Computed values

ordered Ge0.5Si0.5O2 (010) surface (Pc, no. 7), 21.4-Å-thick slab by HSE06@PBE -> computed band gap 4.71 eV
Ag2S (Cmcm), (010) surface, 6.9 Å film by HSE06@PBE -> computed band gap 2.98 eV; vs expt.: bulk Ag2S (α, acanthite, P21/c): band gap 0.9 eV (300 K, direct)
Hf2CO (R-3m) by r²SCAN -> computed band gap 0.00 eV
BeZnO2 (110) surface (I-42d, no. 122), 4.6-Å-thick slab by LDA -> computed band gap 2.76 eV
chalcopyrite AgGaSe2 (I-42d, no. 122) by HSE06@PBE -> computed band gap 1.27 eV; vs expt.: band gap 1.8 eV
MgO by vdW-DF-cx -> computed band gap 4.44 eV; vs expt.: band gap 7.8 eV (rock-salt, approximate)
PbBrI (R3m, no. 160), ultrathin sheet, 3L by HSE06@PBE -> computed band gap 3.08 eV
ordered Hf0.5Zr0.25Ti0.25O2 (P1, no. 1) by HSE03 -> computed band gap 4.55 eV